Computed values

We ran PBE+D3(BJ) on TiS2 (P-3m1) (+3% biaxial strain in the (0001) plane) and found that its strain energy Es is 14.99 meV per atom and its average in-plane normal stress (+ tensile, − compressive) is 4.736 GPa.
We ran DFT-r2SCAN on Zn6K2O7 (P4_2/mnm) (+1.5% (100) biaxial strain) and found that its strain energy Es is 0.738 meV per atom and its average in-plane normal stress (+ tensile, − compressive) is 1.942 GPa.
When Sn4Se5S3 (Cm) (-2% (010) biaxial strain) is calculated with PET-MAD-S 1.6 (machine-learned potential), the strain energy Es is 5.917 meV per atom and the average in-plane normal stress (+ tensile, − compressive) is -1.853 GPa.
We ran PET-MAD-S 1.6 (machine-learned potential) on CdSbS2Br (C2/m) (uniaxially strained by -3% along [100]) and found that its strain energy Es is 3.046 meV per atom and its σ_uniaxial (tensile > 0) is -1.288 GPa.
We ran DFT-PBE on InLiTl2Cl6 (P-3m1) (uniaxially strained by +2% along [0001]) and found that its strain energy Es is 0.654 meV per atom and its σ_uniaxial (tensile > 0) is 0.479 GPa.
We ran Tersoff (force field) on SiGe (Pmma) (uniaxially strained by +3.6% along [001], zero transverse strain) and found that its strain energy Es is 11.56 meV per atom and its σ_uniaxial (tensile > 0) is 4.743 GPa.
When Zn2MgO3 (P3m1) (+1.5% (0001) biaxial strain) is calculated with SevenNet-l3i5 (machine-learned potential), the strain energy Es is 3.322 meV per atom and the average in-plane normal stress (+ tensile, − compressive) is 2.821 GPa.
We ran DFT-PBE on AlInPSb (R3m) (uniaxially strained by +2% along [11-20], zero transverse strain) and found that its strain energy Es is 3.181 meV per atom and its σ_uniaxial (tensile > 0) is 1.805 GPa.
We ran MACE-MPA-0 (machine-learned potential) on MnZrO3 (R3c) (-3% biaxial strain in the (0001) plane) and found that its strain energy Es is 20.60 meV per atom and its average in-plane normal stress (+ tensile, − compressive) is -8.361 GPa.
When rock-salt MgSe (Fm-3m) (+0.75% uniaxial strain along [110]) is calculated with PET-OMat-S+D3(BJ) (machine-learned potential), the strain energy Es is 0.358 meV per atom and the σ_uniaxial (tensile > 0) is 0.786 GPa.
When BiYSbO4Br (I4/mmm) (+1.5% (001) biaxial strain) is calculated with DFT-PBEsol, the strain energy Es is 5.563 meV per atom and the average in-plane normal stress (+ tensile, − compressive) is 3.583 GPa.
When Hg5SeTe4 (Cm) (+0.5% biaxial strain in the (001) plane) is calculated with RPBE, the strain energy Es is 0.255 meV per atom and the average in-plane normal stress (+ tensile, − compressive) is 0.231 GPa.
We ran DFT-PBEsol on OsTiP (P-62m) (-3% biaxial (10-10) strain at constant perpendicular cell length) and found that its strain energy Es is 51.27 meV per atom and its average in-plane normal stress (+ tensile, − compressive) is -20.85 GPa.
When PdPtSi2 (Pmc2_1) (uniaxially strained by -1% along [001]) is calculated with PET-MAD-S 1.6 (machine-learned potential), the strain energy Es is 0.694 meV per atom and the σ_uniaxial (tensile > 0) is -1.494 GPa.
We ran rigid-ion Morse (force field) on GeSiO4 (P2) (-1% uniaxial strain along [001]) and found that its strain energy Es is 0.241 meV per atom and its σ_uniaxial (tensile > 0) is -0.519 GPa.
We ran DFT-r2SCAN on W3GeSi5 (Cm) (uniaxially strained by +3% along [010], zero transverse strain) and found that its strain energy Es is 16.94 meV per atom and its σ_uniaxial (tensile > 0) is 12.87 GPa.